Calculated properties

formula & space group & theory & result \\
\hline
HoO(NO3) & Aem2 & rev-vdW-DF2 & ρ 5.46 g cm⁻³; signed distance to the hull of all other phases (positive above) 28 meV/atom \\
MgZr(BO3)2 & R-3 & HSE06 & average volume per atom 9.9 Å³ per atom \\
(151) TiCu3Zn surface & Cmcm & r2SCAN & E_vac − EF 4.33 eV \\
ordered Zr0.75Ti0.25O2 & I-42m & Miller's rule for second-harmonic generation (r²SCAN's χ⁽²⁾, scaled to HSE06's gap) & largest phase-matchable effective SHG coefficient at 1064 nm 0.23 pm/V \\